First-principles data

When the second transition state in the aqueous cleavage of the Ga-O bond of Ga(OH)2(H2O)-OIn(OH)2(H2O) (a cluster model of an oxide of In, Ga, Zn or Sn, such as IGZO or ITO) by F⁻ (3 further explicit waters, etchant at 1 mol/L, a path on which the metal first binds the new group; at this point: Ga-O breaks) is calculated with ωB97M-V/SMD//B3LYP-D4, the Ga-O Wiberg bond order (bond to the leaving group) is 0.07. We ran ωB97M-V/SMD//B3LYP-D4 on TS3 of aqueous Ga-O bond cleavage in Ga(OH)F(H<sub>2</sub>O)-OGa(OH)<sub>2</sub>(H<sub>2</sub>O) (a Ga<sub>2</sub>O<sub>3</sub> cluster model) by H<sub>2</sub>O<sub>2</sub> with its O-O bond intact (3 further explicit waters, etchant at 1 mol/L, a path on which the metal first binds the new group; at this point: Ga-O breaks and H transfer) and found that its Ga-O Wiberg bond order (bond to the leaving group) is 0.11, its intrinsic atomic orbital charge on the central Ga is 1.37 e and its intrinsic atomic orbital charge on the leaving O is -0.83 e.